Simulation summary

Heusler AlCo₂Zr, Sc-for-Zr substitution (Sc_Zr), 1 out of 8; r2SCAN; density of states within about 0.4 eV of the Fermi level 0.446 states/eV per atom; spin polarisation near the Fermi level 54.16 %; net spin moment of the cell 7.003 μB; largest spin moment on one atom 0.741 μB
Bi₂Pt₁₇PdSc₄ (I4mm); HSE06; density of states within about 0.4 eV of the Fermi level 0.398 states/eV per atom
TaCuPt6 (P4/mmm); r2SCAN; density of states within about 0.4 eV of the Fermi level 0.673 states/eV per atom
Ga₂Y₅Ge₂ (Cm); N12; density of states within about 0.4 eV of the Fermi level 0.714 states/eV per atom